DFT results

Compound & Symmetry & Case & Method & Remark & Result \\
\hline
YRh2B2C & I4/mmm & at 10 GPa & DFT (r2SCAN) & - & volume per atom 11.7 Å³ per atom \\
MgSr₂Br₆ & C2/m, No. 12 & - & DFT (LDA) & - & effective mass of electrons 0.32 m0 \\
RhCuI₆ & C2/m, No. 12 & - & DFT (LDA) & - & average DOS within approximately ±0.2 eV of the Fermi level 0.794 states/eV per atom \\
Ge₂SeTe & - & 2D form, -1.5% in-plane biaxial strain & DFT (PBEsol) & doubtful & E_vac − E_VBM 3.95 eV \\
caesium silver bismuth chloride & P4/mmm, No. 123 & ordered, space group P4/mmm, 67% unlike pairs & HSE12s & doubtful: it includes the strain energy of another functional's geometry & energy relative to the ordered Fm3̄m structure 46.40 meV/atom \\
As₂Se₃S & Cm, No. 8 & - & r2SCAN+D3(BJ) & - & computed energy gap 0.92 eV \\
La₄Mg₃Ge & P4/mmm, No. 123 & +0.5% (110) biaxial strain & DFT (r2SCAN) & - & unit-cell edge length a 3.996 Å; lattice parameter c 15.20 Å; mass per unit volume 4.798 g/cc; average nearest-neighbor distance 3.306 Å; minimum first-shell distance around Mg 3.417 Å; distance from Mg to its farthest first-shell neighbor 3.996 Å \\
Nb₂SrS₆ & P3̄1m, No. 162 & - & M06-SX & - & optical absorption threshold at 10 per micron 2.199 eV; 589 nm reflectivity 36.14 %; n at 589 nm 4.010; imaginary part of the refractive index at 589 nm 0.135; n at 193 nm 1.611; imaginary part of the refractive index at 193 nm 2.026 \\
Li2TeS4 & I-42m & - & r2SCAN+rVV10 & - & mass per unit volume 2.680 g/cc; average nearest-neighbor distance 2.368 Å; unit-cell edge length a 6.320 Å; average Te-site bond length (4 nearest neighbors) 2.300 Å \\
Zr₂LaNaO₆ & R3, No. 146 & - & DFT (PBEsol) & - & E_form -3.26 eV per atom \\
CoCs₅SO₂ & P4/mmm, No. 123 & - & PET-OMat-S (machine-learned potential) & - & volume per atom 37.1 Å³ per atom \\
InAl₅P₂As₄ & P3m1, No. 156 & under uniaxial strain of +2% in the [11̄00] direction & SCAN & - & effective mass of electrons 0.34 m0 \\